First-principles data

hexagonal perovskite CsVCl₃, (112̄0) slab, film 10.8 angstroms in thickness
functional: PBEsol
remark: not the ground state
net magnetization: 0.45 μB/atom

NbMo₂Se₄Te₂ [Cm, #8]
functional: HSE06+D3(BJ)
remark: doubtful: it includes the strain energy of another functional's geometry
ΔEf: -0.62 eV per atom

YCo₂BGe, thin film exposing the (100) face, ~7 Å thick, indexed on the ordered crystal's axes, outermost Co replaced by Ni
functional: HSE12
calculated bandgap energy: 0.00 eV

TaGeSb [P4/nmm]
functional: PBEsol
c33: 291.6 GPa
c44: 89.76 GPa
Hill-averaged Poisson ratio: 0.238
polycrystalline longitudinal sound velocity: 4.832 km/s
aggregate shear-wave velocity VS: 2.833 km/s
elastic Debye temperature θD: 352.3 K

Ta₂Nb₂V₃C₇ [R3̄m, #166], Pb-for-vanadium substitution (site 2 of 2), 11.1% Pb-doped
functional: BEEF-vdW
D(E) averaged from about 0.4 eV below to about 0.4 eV above EF: 0.462 states/eV per atom

FeRh₄Si₂ [R3̄m, #166], Cr-for-Fe substitution, substituted fraction x = 1/4
functional: r2SCAN
a-axis length: 4.070 Å
c-axis lattice parameter: 19.98 Å
⟨d⟩ from the doped site to its 8 NNs: 2.505 Å
relative variation of the volume per atom: 0.132 %

Na₂CdBr₄ [Cmmm, #65], neutral Na-on-Cd antisite, simulation box of 28 atoms
functional: r2SCAN
calculated largest spacing between adjacent energy levels near the Fermi level: 3.987 eV
calculated HOMO-LUMO energy gap ΔEHL: 0.000 eV

Ti2Nb3Ru5 [C2/m]
functional: SevenNet-l3i5 (machine-learned potential)
modulus of rigidity (Hill average): 34.40 GPa
VRH-averaged elastic modulus E: 98.22 GPa
Hill-averaged Poisson ratio: 0.427
polycrystalline longitudinal sound velocity: 5.371 km/s
aggregate shear-wave velocity VS: 1.912 km/s
elastic Debye temperature θD: 259.3 K

SrPdIn [P6̄2m, #189], (101̄0) slab, film 19.6 angstroms in thickness
functional: HSE06
calculated bandgap energy: 0.00 eV

Cd₃O₂S [Cc, #9], (010) slab, film 17.0 angstroms in thickness
functional: r2SCAN
E_vac − E_CBM: 5.37 eV

α-AgGaO2 [R-3m], H substituting for O, 1 in 14
functional: r2SCAN
a-axis length: 2.999 Å
c-axis lattice parameter: 18.86 Å
⟨d⟩ from the doped site to its 4 NNs: 2.179 Å
relative variation of the volume per atom: 1.782 %

PtTe [P4₂/mmc, #131]
functional: HISS
remark: doubtful
calculated bandgap energy: 0.39 eV
measured: PtTe (orthorhombic): band gap = 0 eV (a metal, no gap)